Simulation summary

Calculations on the V_Hf defect in HfSiO4 (hafnium(IV) silicate) [No. 141] (charge +1, spin 1/2, about C1 symmetry, nucleus: O with 1 Si at 1.70 Å and 1 Hf at 2.34 Å, with the most spin) with HSE06 (remark: the state is in doubt) yield a net p spin on the atom (in its PAW sphere) of 0.696 electrons.